Q: What does MACE-MPA-0+D3(BJ) (machine-learned potential) give for the neutral V<sub>In</sub> defect in hexagonal indium gallium phosphide (InGa<sub>2</sub>P<sub>3</sub>) (space group #186) (36-atom supercell, elemental reference states)?
A: The formation energy is 2.57 eV.

Task: estimate the vdW-DF result for a neutral H interstitial in rhombohedral Sb (space group R-3m) (32-atom cell, from the pure elements) (remark: doubtful: it includes the strain energy of another functional's geometry).
Answer: formation energy 1.35 eV

Q: What does PBEsol give for the neutral V<sub>Fe</sub> defect in full-Heusler AlCo<sub>2</sub>Fe (32-atom supercell, elemental reference states)?
A: The formation energy is 2.66 eV.

Task: estimate the PET-MAD-S 1.6 (machine-learned potential) result for a neutral Mo vacancy (site 1 of 2) in MoN (space group P63/mmc) (32-atom cell, N-rich).
Answer: formation energy -0.45 eV

Q: What does PET-OMat-S (machine-learned potential) give for the neutral V<sub>Al</sub> defect in rhombohedral ordered In<sub>0.5</sub>Al<sub>0.5</sub>P<sub>0.5</sub>As<sub>0.5</sub> (space group #160) (-1.5% biaxial strain in the (0001) plane of the ordered structure, 28-atom supercell, referenced to the pure elements)?
A: The formation energy is 1.66 eV.

Q: What does PET-MAD-S 1.6 (machine-learned potential) give for the neutral Nb<sub>Hf</sub> defect in orthorhombic hafnium niobium nitride (HfNb<sub>3</sub>N<sub>4</sub>) (space group #44) (32-atom supercell, elemental reference states)?
A: The formation energy is 1.29 eV.

Q: What does SevenNet-0 (machine-learned potential) give for the neutral N<sub>i</sub> defect in orthorhombic BC<sub>2</sub>N (space group #17) (in-plane strain: -0.8% biaxial, plane: (010), cell size: 64 atoms, μ<sub>i</sub> = μ<sub>i</sub>(pure element))?
A: The formation energy is 5.13 eV.

Task: estimate the PET-OMat-S (machine-learned potential) result for the neutral V<sub>C</sub> defect (next to 4 Si) in hexagonal C<sub>3</sub>PbSi<sub>2</sub> (space group #186) (36-atom supercell, elemental reference states).
Answer: formation energy 2.90 eV

Q: What does PBEsol give for the neutral Ti<sub>Ta</sub> defect in orthorhombic titanium tantalum silicide (TiTaSi<sub>4</sub>) (space group #38) (30-atom supercell, elemental reference states)?
A: The formation energy is -0.99 eV.

Task: estimate the PET-MAD-S 1.6 (machine-learned potential) result for the neutral Rh<sub>B</sub> defect in hexagonal lanthanum rhodium boride (LaRh<sub>3</sub>B<sub>2</sub>) (space group #191) (36-atom supercell, elemental reference states).
Answer: formation energy 2.13 eV

Task: estimate the PBE+D3(BJ) result for a neutral Sn-on-Se antisite in a sheet of SnSe2 (under +0.5% of biaxial strain in its plane, 36-atom cell, Se-rich) (remark: doubtful: it includes the strain energy of another functional's geometry).
Answer: formation energy 1.76 eV

Q: What does rev-vdW-DF2 give for the neutral V<sub>S</sub> defect (next to 2 Sb) in monoclinic BiS<sub>3</sub>Sb (space group #8) (30-atom supercell, elemental reference states) (remark: doubtful: it includes the strain energy of another functional's geometry)?
A: The formation energy is 1.46 eV.

Q: What does SevenNet-l3i5 (machine-learned potential) give for the neutral V<sub>O</sub> defect in rock-salt barium monoxide (32-atom host supercell, Ba-rich regime)?
A: The formation energy is -0.24 eV.

Task: estimate the PBEsol result for the neutral V<sub>C</sub> defect (site 4 of 6) in trigonal C<sub>6</sub>Si<sub>5</sub>Sn (space group #156) (48-atom supercell, elemental reference states).
Answer: formation energy 3.52 eV

Task: estimate the r²SCAN+SOC result for the neutral Ga<sub>Lu</sub> defect in orthorhombic ordered LuAl<sub>0.5</sub>Ga<sub>0.5</sub>B<sub>4</sub> (space group #38) (24-atom supercell, elemental reference states) (remark: doubtful: it includes the strain energy of another functional's geometry).
Answer: formation energy 5.21 eV

Task: estimate the SevenNet-l3i5 (machine-learned potential) result for the neutral V<sub>Ge</sub> defect (site 1 of 2) in monoclinic Ge<sub>2</sub>N<sub>4</sub>Sn (space group #11) (28-atom supercell, elemental reference states).
Answer: formation energy 8.93 eV

Q: What does r²SCAN+D4 give for the neutral Al<sub>As</sub> defect (site 1 of 6) in triclinic indium aluminum arsenide (In<sub>5</sub>AlAs<sub>6</sub>) (space group #1) (36-atom supercell, elemental reference states) (remark: doubtful: it includes the strain energy of another functional's geometry)?
A: The formation energy is 3.11 eV.

Task: estimate the LDA result for the neutral B<sub>i</sub> defect in hexagonal boron nitride (BN) (space group #187) (48-atom host supercell, N-rich regime) (remark: doubtful: it includes the strain energy of another functional's geometry).
Answer: formation energy 9.12 eV

Q: What does PET-OMat-S (machine-learned potential) give for the neutral Mo<sub>W</sub> defect in orthorhombic ordered Mo<sub>0.5</sub>W<sub>0.5</sub>Si<sub>2</sub> (space group #65) (36-atom supercell, elemental reference states)?
A: The formation energy is -0.45 eV.

Q: What does r2SCAN give for the neutral V<sub>W</sub> defect (next to 4 Co and 4 W) in cubic TaCoW<sub>2</sub> intermetallic (space group #216) (32-atom supercell, elemental reference states) (remark: not the ground state)?
A: The formation energy is 3.49 eV.

Q: What does r2SCAN give for the neutral Pd<sub>Cd</sub> defect in cubic Li<sub>2</sub>CdPd intermetallic (space group #225) (32-atom supercell, elemental reference states)?
A: The formation energy is -0.22 eV.

Task: estimate the PBE result for the neutral V<sub>O</sub> defect (next to 1 Sn) in tetragonal barium zirconium tin oxide (Ba<sub>3</sub>ZrSnO<sub>7</sub>) (space group #107) (24-atom supercell, elemental reference states).
Answer: formation energy 4.32 eV

Task: estimate the PBE+D3 result for the neutral V<sub>Se</sub> defect in wurtzite cadmium(II) selenide (space group #186) (36-atom host supercell, Cd-rich regime) (remark: doubtful: it includes the strain energy of another functional's geometry).
Answer: formation energy 1.18 eV

Task: estimate the revPBE+D3(BJ) result for the neutral V<sub>O</sub> defect (site 3 of 6) in trigonal magnesium cadmium zinc oxide (MgCd<sub>3</sub>Zn<sub>2</sub>O<sub>6</sub>) (space group #156) (36-atom supercell, elemental reference states) (remark: doubtful: it includes the strain energy of another functional's geometry).
Answer: formation energy 3.57 eV